rev-vdW-DF2 run on a-SiO2 terminated by OH at an areal density of 4.1 nm⁻², band of the antisymmetric C-H stretch of CH2 bonded to C and N (the higher in wavenumber of 2 such; one mode per cell) at the reacting site before the step O-H* + (O)2Hf(NEtMe)2* → (O)3Hf(NEtMe)* + HNEtMe (earlier: Hf(NEtMe)4 binds at O-H and loses NEtMe as HNEtMe, then the grafted group loses NEtMe as HNEtMe to another O-H), simulation cell of 1.5 nm² (remark: such values missed their lab check in r2SCAN+rVV10; one small patch, and a learned potential made the glass) finished: harmonic wavenumber = 2949 cm-1